Calculated properties

Crystal, Symmetry, System, Method, Result, experiment
GeSn₆C, #156, -, r²SCAN, lowest zone-center optical phonon frequency (negative if imaginary) 30.11 cm-1, -
FrK₃Cl₄, #65, -, PET-MAD-S 1.6 (machine-learned potential), lowest zone-center optical phonon frequency (negative if imaginary) 44.48 cm-1, -
CaGeBr₄, #12, -, r2SCAN+rVV10, lowest zone-center optical phonon frequency (negative if imaginary) -52.38 cm-1, -
SmIrPt, #74, -, SevenNet-l3i5 (machine-learned potential), lowest zone-center optical phonon frequency (negative if imaginary) 42.54 cm-1, -
BeCd2Se3, P3m1, -, r2SCAN+D3(BJ)-ATM, lowest zone-center optical phonon frequency (negative if imaginary) 21.43 cm-1; mean high-frequency relative permittivity 6.250; mean long-wavelength refractive index 2.500, -
L12 TaRh₃, -, sheared by +4.5% between the [110] and [001] axes, PET-OMat-S (machine-learned potential), lowest zone-center optical phonon frequency (negative if imaginary) 103.6 cm-1, -
TiRuAl₂, #216, -, HSE06, lowest zone-center optical phonon frequency (negative if imaginary) 193.9 cm-1, -
BaBi₂Se₄, #166, -, r2SCAN+rVV10, lowest zone-center optical phonon frequency (negative if imaginary) 26.46 cm-1, -
zinc-blende BeTe, -, sheared by +2.25% between the [110] and [001] axes, MACE-MPA-0+D3(BJ) (machine-learned potential), lowest zone-center optical phonon frequency (negative if imaginary) 479.5 cm-1, -
Co₂Pt₂NiAl, #99, -, r²SCAN, lowest zone-center optical phonon frequency (negative if imaginary) 72.70 cm-1, -
CaF2, Fm-3m, +2% uniaxial strain along [110], r2SCAN+D4, lowest zone-center optical phonon frequency (negative if imaginary) 245.4 cm-1; mean high-frequency relative permittivity 2.190; mean long-wavelength refractive index 1.480, "unstrained CaF2 (Fm-3m): electronic permittivity 2.04, refractive index 1.434 (average index)"
CaMg5P4, P-3m1, -, PBEsol, lowest zone-center optical phonon frequency (negative if imaginary) 90.83 cm-1; mean high-frequency relative permittivity 8.716; lattice thermal conductivity (κ_xx + κ_yy + κ_zz)/3 at 300 K 3.358 W/mK; in-plane (⊥ c) lattice thermal conductivity at 300 K 3.323 W/mK; lattice contribution to the c-axis thermal conductivity at 300 K 3.429 W/mK; Tr(κ_L)/3 at 300 K with zero isotopic mass variance 3.399 W/mK, -
MgRh₂NiC, #123, -, MACE-MPA-0 (machine-learned potential), lowest zone-center optical phonon frequency (negative if imaginary) 78.57 cm-1, -
Mg2Zn3SSe4, R3m, "+1.6% biaxial strain in the (10-10) plane, other dimensions held", PBEsol, lowest zone-center optical phonon frequency (negative if imaginary) 35.91 cm-1, -
Ba₂HfSe₄, #139, (001) in-plane biaxial strain of +0.5%, PBEsol+D3(BJ), lowest zone-center optical phonon frequency (negative if imaginary) -42.83 cm-1, -
cinnabar-type HgSe, -, (112̄0) in-plane biaxial strain of +1.5%, HSE06+D3(BJ), lowest zone-center optical phonon frequency (negative if imaginary) 26.24 cm-1, -